RbBa2N15(210) (space group No. 13), terminated by 3 N over 2 N, 3 N and RbBa2N3, from the bulk band edges by HSE06 hybrid DFT -> ionization potential (IP) 6.5 eV
Fe2Er2Si2C(100) (space group No. 12), terminated by Er over C by r2SCAN meta-GGA -> E_vac − E_F 2.9 eV
PbOHI (space group No. 62), V(I) by r2SCAN with HSE06 band edges -> ZPL energy for hole capture by the 0 charge state 2.81 eV, relaxation energy for hole capture in charge state 0 1.31 eV, mean phonon energy ħω for hole capture at q = 0 21 meV, classical nonradiative hole-trapping barrier (defect charge 0 before capture) 0.43 eV, PL band maximum ħω_max for radiative capture of a VBM hole in charge state 0 1.50 eV, free-to-bound emission linewidth at 300 K (hole capture in charge state 0) 0.63 eV
ZrAlSbO6(111) (space group No. 102), terminated by AlO2 over O and Zr, from the bulk band edges by HSE06 hybrid DFT -> ionization potential (IP) 8.3 eV